Computed values

Within GGA-PBEsol, C3GeSi4 (Cm) (uniaxial strain ∥ [001]: -1%) is found to have a longest distance from Si to its first shell of neighbours of 2.004 Å and a mean transverse strain of 0.246 %.
HfPtSi (Pnma) (uniaxial strain ∥ [001]: -1.5%) was studied in GGA-PBEsol, where its longest distance from Si to its first shell of neighbours equals 2.821 Å and its mean transverse strain equals 0.460 %.
Within LDA, NiPdSi2 (Pmn21) (uniaxial strain ∥ [001]: +3%) is found to have a longest distance from Si to its first shell of neighbours of 2.671 Å and a mean transverse strain of -1.049 %.
ZrTiTa2Si2 (Amm2) (at 3 GPa) was studied in r²SCAN, where its longest distance from Si to its first shell of neighbours equals 2.949 Å and its change in volume equals -1.929 %.